Simulation summary

* orthorhombic CoGeTe (space group Pbca), neutral Te-on-Ge antisite defect, 24-atom cell, from the pure elements: optPBE-vdW (remark: doubtful: it includes the strain energy of another functional's geometry) defect formation energy 1.19 eV
* tetragonal Sr2RhPtN (space group P4/mmm), C incorporated on the N sublattice, 1 in 6: PBEsol+DMFT largest lasting moment of a d shell in the paramagnet 0.086 μB, largest instantaneous moment of a d shell 1.209 μB
* rhombohedral Mo2AlC (space group R3m), (11-20) surface plane, 4.5 Å film: HSE06 hybrid DFT (remark: doubtful: it includes the strain energy of another functional's geometry) surface energy 2.61 J/m²
* hexagonal TiCoSi (space group P-62m), In incorporated on the Ti sublattice, 1 in 9: r2SCAN+SOC (remark: doubtful: it includes the strain energy of another functional's geometry) substitution energy 3.05 eV
* Ru3Pt5Al8 (space group Pm-3m): GGA-PBEsol shear modulus (Hill average) 48.23 GPa, Young's modulus (Hill average) 134.6 GPa, elastic constant C11 228.6 GPa, elastic constant C12 207.2 GPa, elastic constant C44 114.7 GPa, energy of mixing from RuAl and PtAl in the Pm-3m structure -71.61 meV/atom
* cubic Ir2Si (space group Fm-3m): r2SCAN meta-GGA lattice constant a 5.610 Å, density 15.52 g/cm³, mean distance to the nearest neighbour 2.429 Å, shortest distance between two atoms 2.429 Å [lab value: Ir2Si (Pnma): density 17.066 g/cm³ (X-ray)]
* La2Rh2In3 (space group C2/m), Ga substituting for In (next to 2 In, 6 La and 4 Rh), 16.7% Ga: HISS density of states within about 0.4 eV of the Fermi level 0.490 states/eV per atom
* hexagonal Ti4RuAlN2 (space group P-6m2): GGA-PBEsol density of states within about 0.2 eV of the Fermi level 0.576 states/eV per atom, shear modulus (Hill average) 69.34 GPa, Young's modulus (Hill average) 186.3 GPa, elastic constant C11 379.9 GPa, elastic constant C12 107.7 GPa, elastic constant C13 108.7 GPa